Computed values

compound  symmetry  case  theory  remark  result
the Σ51 (1 1 10)[1-10] symmetric tilt grain boundary in bcc Nb  -  -  r2SCAN meta-GGA  not checked against measurements  work of separation 4.24 J/m^2
amorphous HfO$_2$ with 6.7 OH per 100 Å² of surface  -  reaction PH2(tBu) → C4H10P* + H* (by P-H scission, with the H going to the surface's O; PH2(tBu) = (tert-butyl)phosphine), 1.19 nm² cell, gas at 10 Pa  transition-state theory on optB88-vdW//r2SCAN+rVV10  r2SCAN+rVV10 missed its lab check on sticking probabilities; one patch of a glass that a learned potential made; other bonds change too  Arrhenius activation energy of the reaction from the adsorbed state at 250 °C 1.10 eV; log10 of the surface reaction rate constant relative to the adsorbed state, k in s⁻¹, T = 250 °C 1.6; log10 of the reverse rate constant in s⁻¹ at 250 °C 11.8; log10 of the site-normalised forward rate (s⁻¹) at 250 °C, reverse step neglected -1.6
cubic Cu$_2$LiGe  Fm$\bar{3}$m  r2SCAN structure  LAK  -  resistivity–mean free path product, constant-λ approximation 9.41 ×10⁻¹⁶ Ω m²
an isolated pair of neutral Mg and Ga atoms  -  lowest electronic state found, classical scattering by the repulsive part of the potential, by centre-of-mass energy  scalar-relativistic LDA  not checked against measurements  momentum-transfer cross section at 100 eV 2.92 Å²; momentum-transfer cross section at 300 eV 1.73 Å²; momentum-transfer cross section at 1000 eV 0.838 Å²; momentum-transfer cross section at 3000 eV 0.384 Å²
*SiH$_2$N(C(CH$_3$)(NCH$_3$))(CH$_3$) → *Me-amd + *SiH$_2$ over Ru(10$\bar{1}$5)  -  Me-amd: N,N'-dimethylacetamidinate  rev-vdW-DF2  this method missed its lab check; further bonds break past the saddle  activation energy (E$_a$) relative to the adsorbed reactant state 0.24 eV
hexagonal AuYGe  P6$_3$mc  r2SCAN structure  r2SCAN meta-GGA  -  product of bulk resistivity and electron mean free path for current along a, with constant mean free path 108 ×10⁻¹⁶ Ω m²; c-axis ρ₀λ figure of merit in the constant-mean-free-path approximation 277 ×10⁻¹⁶ Ω m²; constant-mean-free-path ρλ (harmonic mean over the three principal axes) 136 ×10⁻¹⁶ Ω m²
gas-phase EI fragmentation pathway AlH$_2$(NCO) + e⁻ → AlH(NCO) + H⁺ + 2e⁻  -  -  B2GP-PLYP-D3(BJ)//ωB97X-D3(BJ)  not checked against measurements  thermodynamic energy threshold E$_{thr}$ at 0 K 17.09 eV
cubic elemental silicon  Fd$\bar{3}$m  Sb substituting for Si at an undissociated screw dislocation, Burgers vector 1/2⟨110⟩, line along ⟨110⟩, core structure: glide set, reconstructed with a double period, one defect per 15.4 Å of line  r2SCAN meta-GGA  -  d$_{NN}$(Sb) at the dislocation core, q = +1 2.57 Å; q_Löwdin(Sb) at the dislocation core, defect charge q = +1 0.29 e; core-centre distance of the minimum-energy site, charge +1 2.8 Å; Voronoi excess volume, before segregation, of its most favourable core site at charge +1 4.8 %